β-Si3N4(10-10) with 4.5 NH2 and 4.5 NH per nm², after adsorbing 3.0 HF per nm², 1.32 nm² cell
functional: r²SCAN+rVV10
remark: from a provisional projection
mean ICOHP of the intact Si–N back bonds before modification, for surface Si bonded to 1 F of the added atoms: -8.15 eV
bond-averaged ICOHP for intact back bonds from surface Si with 1 added F to neighboring N, after modification: -8.56 eV

Co_3/NH-TiN(111) (full NH layer on the next N sites), most stable configuration found, no reaction with the surface
functional: RPBE
remark: the same calculation in r2SCAN+rVV10 missed its lab check; the intact adatom is only metastable; rests on an intact structure that is metastable against reacting with the surface; an idealized termination
binding energy per atom relative to isolated adatoms (positive = bound): 0.68 eV

AlN (P63mc) at a doping level of 1.3×10²¹ cm⁻³ (2.78% substitution of N by As), periodic neutral impurities, r2SCAN lattice of the undoped host, spin-orbit coupling neglected
functional: HSE06 on r²SCAN geometries
remark: not checked against measurements
number of itinerant carriers in the host bands per dopant: 0.00
calculated host Eg without dopants: 5.582 eV
calculated Eg between filled and empty bands (doped supercell, sampled k-points): 4.362 eV

SiO₂(101) (α-cristobalite, 4.9 single silanols/nm²), band of the antisymmetric deformation of CH3 bonded to Al (4 modes per cell) at the reacting site after the step Hf-O-H* + AlMe3 → Hf-O-AlMe2* + CH4 (earlier: HfCl4 binds at O-H and loses Cl as HCl, then H2O replaces the grafted group's Cl with OH, releasing HCl (three times)), cell area 1.6 nm²
functional: rev-vdW-DF2
remark: not checked against measurements; the product may have lower forms
out-of-plane IR intensity per cell: 0.7 km/mol

a-GaZnO (Ga:Zn = 1:5), O atom (bonded to 1 Ga and 2 Zn; 2.83 Å from the defect) at an O vacancy holding one H (charge -1; as H on metal; the missing O was bonded to 4 Zn; nearest metals Zn at 1.9 Å, Zn at 2.0 Å, Zn at 2.1 Å, Zn at 2.2 Å and Zn at 3.4 Å)
functional: r2SCAN
remark: not checked against measurements; a learned potential made the glass; it may ionize in a larger cell; metals trap two of the electrons, and in HSE06 such forms are almost never as stable as charge +1; without the cell's charged background, about 0.2 eV higher per unit of positive charge; with the core hole its sign may differ
initial-state ΔBE(O 1s) vs. the O mean in the defect-free film: -0.48 eV
initial-state O 1s core-level shift (CLS) from the same atom's binding energy in the pristine structure: -0.20 eV

a-InGaO (In:Ga = 1:1), In atom (bonded to 6 O; 2.77 Å from the defect) at interstitial H (charge +1; as a hydroxyl; nearest metals Ga at 2.4 Å, Ga at 2.7 Å, In at 2.8 Å, In at 2.8 Å and In at 2.8 Å)
functional: r2SCAN
remark: not checked against measurements; a learned potential made the glass; without the cell's charged background, about 0.2 eV higher per unit of positive charge; with the core hole its sign may differ
initial-state ΔBE(In 1s) vs. the In mean in the defect-free film: 0.26 eV
initial-state In 1s core-level shift (CLS) from the same atom's binding energy in the pristine structure: 0.31 eV

a-InGaO (In:Ga = 1:5), In atom (neighbours O at 2.07, 2.09, 2.10, 2.11 and 2.33 Å; nearest metal Ga at 2.99 Å; 2.66 Å from the defect) at interstitial H (charge +1; as a hydroxyl; nearest metals Ga at 2.3 Å, In at 2.4 Å, Ga at 2.5 Å, In at 2.7 Å and Ga at 2.8 Å)
functional: r2SCAN
remark: such values missed their lab check, which had only other elements; a learned potential made the glass
¹¹⁵In nuclear quadrupole coupling constant (C_Q): 221 MHz
quadrupole asymmetry parameter η: 0.31

reaction Ru(acac)2(CO)2(g) + 3/2 HCHO(g) → Ru(s) + 3 C2H2(g) + 15/2 CO(g) + 11/2 H2(g), acac: acetylacetonate
functional: optB88-vdW//rev-vdW-DF2
remark: this method missed its lab check, putting depositions too far uphill
ΔE_rxn (electronic): 15.85 eV
reaction Gibbs energy at 200 °C with all gaseous species at partial pressures of 1 bar: 4.68 eV
reaction Gibbs energy at 300 °C with all gaseous species at partial pressures of 1 bar: 2.73 eV
reaction Gibbs energy at 400 °C with all gaseous species at partial pressures of 1 bar: 0.78 eV

surface reaction MoH₂_ads + H_ads → MoH_ads + H₂_ads on Si-terminated Mo₅Si₃(110)
functional: harmonic transition-state theory on optB88-vdW//rev-vdW-DF2
remark: the same calculation in rev-vdW-DF2 missed its lab check on barriers; a much lower path may exist
log10 of the forward reaction rate per site in s⁻¹ at unit coverages and 200 °C: -8.2
log10 of the forward reaction rate per site in s⁻¹ at unit coverages and 300 °C: -4.5
log10 of the forward reaction rate per site in s⁻¹ at unit coverages and 400 °C: -1.9
common logarithm of the rate constant of the back reaction in s⁻¹ per site, at 300 °C and unit coverages: 0.0

GeSe in non-crystalline form, reaction Ge-Ge + HCl → Ge-Cl + H-Ge of one molecule with one Ge-Ge bond, one 2.59 Å bond taken for a low-energy product, attacked Ge (2 Se and 1 Ge neighbours) and leaving Ge (3 Se and 1 Ge neighbours at 107°, 116° and 122° to the bond)
functional: PBE0-D3(BJ) on r²SCAN+rVV10 geometries
remark: a learned potential made the glass
calculated supercell bandgap at the Γ point prior to insertion of the molecule: 1.97 eV

4H-SiC [P63mc], Ge on Si's site next to a vacancy of Si, on the quasi-cubic site of Si and the quasi-cubic site of Si, net spin 2 μB at charge -2 and 1 μB at charge -3
functional: HISS
remark: the spin is unsure; the pair isn't bound at some charges; such values missed their lab check
Franck–Condon relaxation energy in charge state -2 after a vertical transition from charge state -3: 0.43 eV
Huang–Rhys factor on the q = -2 potential energy surface, starting from the q = -3 structure: 5.8
effective phonon energy ħΩ in charge state -2, along the -2/-3 configuration coordinate: 68 meV
Franck–Condon relaxation energy in charge state -3 after a vertical transition from charge state -2: 0.44 eV
Huang–Rhys factor on the q = -3 potential energy surface, starting from the q = -2 structure: 5.7
effective phonon energy ħΩ in charge state -3, along the -2/-3 configuration coordinate: 72 meV

a-InZnO (In:Zn = 2:1), In atom (with a share of the trapped electrons; neighbours O at 2.13, 2.15, 2.25 and 2.25 Å; nearest metal In at 2.81 Å; 1.94 Å from the defect) at an O vacancy holding one H (charge -1; as H on metal; the missing O was bonded to 3 In and 1 Zn; nearest metals In at 1.9 Å, In at 2.1 Å, In at 2.6 Å, Zn at 2.7 Å and In at 2.9 Å)
functional: HSE06 on r²SCAN geometries
remark: such values missed their lab check, which had only other elements; a learned potential made the glass; it may ionize in a larger cell; metals trap two of the electrons, and in HSE06 such forms are almost never as stable as charge +1
¹¹⁵In nuclear quadrupole coupling constant (C_Q): -207 MHz
quadrupole asymmetry parameter η: 0.79